We ran DFT-PBE on tetragonal CdH$_{4}$Pb (P4/mmm) (under 2 GPa) and found that its relative volume change is -3.663 %.

When rhombohedral LiNaNb$_{2}$O$_{6}$ (R3) (under 3 GPa) is calculated with DFT-PBEsol, the relative volume change is -2.572 %.

When trigonal Sb$_{2}$SrZn$_{2}$ (P-3m1) (under 2 GPa) is calculated with DFT-PBEsol, the relative volume change is -3.741 %.

When tetragonal O$_{5}$TaV (I4mm) (under 6 GPa) is calculated with DFT-PBEsol, the relative volume change is -4.011 %.

When tetragonal HfSe$_{5}$W (I4mm) (under 2 GPa) is calculated with DFT-PBE, the relative volume change is -5.040 %.

We ran DFT-r2SCAN on TaVN2 (P-6m2) (at 3 GPa) and found that its relative volume change is -0.851 %.

When rhombohedral CoFeNi$_{2}$ (R3m) (under 6 GPa) is calculated with DFT-PBEsol, the relative volume change is -2.595 %.

We ran DFT-PBEsol on rhombohedral Ag$_{2}$Ge$_{2}$O$_{3}$ (R-3m) (under 3 GPa) and found that its relative volume change is -3.158 %.

When tetragonal BiGeSbSe$_{4}$ (I-4m2) (under 2 GPa) is calculated with DFT-PBEsol, the relative volume change is -3.237 %.

When rhombohedral InPbS (R-3m) (under 1 GPa) is calculated with rev-vdW-DF2, the relative volume change is -3.033 %.

When tetragonal MoNb$_{2}$Ru$_{9}$ (P4/mmm) (under 2 GPa) is calculated with DFT-r2SCAN, the relative volume change is -0.664 %.

When hexagonal Au$_{6}$CSi$_{2}$ (P-62m) (under 8 GPa) is calculated with DFT-PBEsol, the relative volume change is -7.153 %.